{"formula": "SnAs2", "sg": "Pbam", "xc": "r²SCAN+rVV10", "total magnetic moment per atom [μB/atom]": 0.00}
{"formula": "SrLiPO4", "sg": "P31c", "xc": "DFT-r2SCAN", "total magnetic moment per atom [μB/atom]": 0.00}
{"formula": "Y2LaSr2Se4I2", "sg": "R-3m", "xc": "r²SCAN+rVV10", "total magnetic moment per atom [μB/atom]": 0.00}
{"formula": "Y8Pt8O27", "sg": "P-4m2", "xc": "DFT-r2SCAN", "total magnetic moment per atom [μB/atom]": 0.02}